Relaxed structures from a DFT study of atomic N adsorbed on bare GaSb(110)

They can include metastable forms and reference structures, such as a clean host or a free molecule. Learned potentials proposed many of the starting structures, and made any amorphous part.

A slab (Ga30NSb30, net moment 1 μB), relaxed in r2SCAN+rVV10 with the first 24 atoms held:
61
Lattice="12.9496 0 0 0 12.209 0 0 0 26" pbc="T T F"
Sb 2.157 4.775 5.002
Sb 6.475 4.777 5
Sb 10.793 4.775 5.002
Sb 2.159 10.876 5
Sb 6.475 10.875 5.001
Sb 10.791 10.876 5
Ga 0 3.484 5.759
Ga 4.317 3.487 5.758
Ga 8.633 3.487 5.758
Ga 0 9.585 5.756
Ga 4.316 9.586 5.758
Ga 8.633 9.586 5.758
Sb 0 1.48 7.437
Sb 4.318 1.482 7.436
Sb 8.632 1.482 7.436
Ga 2.156 6.043 7.356
Ga 6.475 6.041 7.355
Ga 10.794 6.043 7.356
Sb 0 7.59 7.443
Sb 4.316 7.584 7.438
Sb 8.634 7.584 7.438
Ga 2.16 12.147 7.351
Ga 6.475 12.145 7.352
Ga 10.789 12.147 7.351
Ga 0.014 3.005 9.612
Ga 4.303 3.006 9.612
Ga 8.633 3.083 9.571
Sb 2.158 4.553 9.569
Sb 6.449 4.597 9.612
Sb 10.818 4.597 9.612
Ga 0 9.136 9.588
Ga 4.316 9.131 9.583
Ga 8.633 9.146 9.587
Sb 2.16 10.668 9.562
Sb 6.471 10.685 9.578
Sb 10.793 10.688 9.578
Sb 8.633 1.53 11.711
Sb 0.052 7.603 11.74
Sb 4.264 7.603 11.739
Sb 0.029 1.446 11.786
Sb 4.288 1.446 11.786
Ga 2.158 6.009 11.783
Ga 6.462 6.096 11.847
Ga 10.804 6.096 11.847
Sb 8.633 7.631 11.763
Ga 6.493 12.188 11.779
Ga 10.772 12.19 11.779
Ga 2.159 12.025 11.859
N 2.158 10.513 13.094
Ga -0.001 3.493 13.418
Ga 4.318 3.493 13.418
Ga 8.633 3.516 13.409
Ga 0.277 9.668 13.353
Ga 4.04 9.666 13.354
Ga 8.634 9.676 13.427
Sb 6.345 10.941 14.097
Sb 10.922 10.942 14.097
Sb 2.159 4.79 14.162
Sb 6.47 4.79 14.18
Sb 10.796 4.789 14.18
Sb 2.159 9.986 15.225
